Simulation summary

Crystal; Space group; Theory; Remark; Formation energy referenced to the Ibam phases of Na2BeS2 and Li2BeS2 [meV/atom]
NaLiBeS2; Ima2, No. 46; PET-OMAD-S (machine-learned potential); doubtful: the cell and its end members may not have kept one structure; 24.99